DFT results

PrY3Cu8P8 (No. 107) by r²SCAN (remark: doubtful: it includes the strain energy of another functional's geometry) -> energy of mixing from YCu2P2 and PrCu2P2 in the P4/nmm structure -1.986 meV/atom